DFT results

Compound  Space group  System  Theory  Theoretical band-gap energy [eV]
Mn2AgAl3  P4/mmm  -1.5% axial strain in the [001] direction  GGA-PBEsol  0.00